Sr4TaO6 (space group I4/mcm) was studied in r²SCAN, for the best-conducting or the mean polarisation, where its first plasmon energy E<sub>p</sub> (best-conducting or mean polarisation) equals 1.54 eV.
YSe2 (space group P4/nmm) was studied in r²SCAN, for the best-conducting or the mean polarisation (remark: above a zero of ε1 at 2.33 eV that is too damped to count), where its first plasmon energy E<sub>p</sub> (best-conducting or mean polarisation) equals 18.12 eV.
Nb3 S8 Ti1 (space group P2/m, #10) was studied in r²SCAN, for the best-conducting or the mean polarisation (remark: above a zero of ε1 at 2.56 eV that is too damped to count), where its first plasmon energy E<sub>p</sub> (best-conducting or mean polarisation) equals 21.63 eV.
Within r²SCAN, for the best-conducting or the mean polarisation, C2 Mg1 W1 (space group R-3m, #166) (remark: above a zero of ε1 at 0.70 eV that is too damped to count) is found to have a first plasmon energy E<sub>p</sub> (best-conducting or mean polarisation) of 21.62 eV.
Within r²SCAN, for the best-conducting or the mean polarisation, Ca4 Pb3 Tl1 (space group P4/mmm, #123) (remark: above a zero of ε1 at 2.90 eV that is too damped to count) is found to have a first plasmon energy E<sub>p</sub> (best-conducting or mean polarisation) of 11.54 eV.
Within r²SCAN, for the best-conducting or the mean polarisation, Ge1 H2 Rb2 (space group P-1, #2) (wavelength: 555, thickness: 200) is found to have a first plasmon energy E<sub>p</sub> (best-conducting or mean polarisation) of 1.55 eV and a ħω at interband Im ε = 1 (best-conducting or mean polarization) of 3.39 eV.
Co1 Fe3 Pa2 (space group R-3m, #166) was studied in r²SCAN, for the best-conducting or the mean polarisation (remark: above a zero of ε1 at 0.31 eV that is too damped to count), where its first plasmon energy E<sub>p</sub> (best-conducting or mean polarisation) equals 15.66 eV.
Ca1 O6 Sc4 (space group Cmcm, #63) was studied in r²SCAN, for the best-conducting or the mean polarisation, where its first plasmon energy E<sub>p</sub> (best-conducting or mean polarisation) equals 2.35 eV.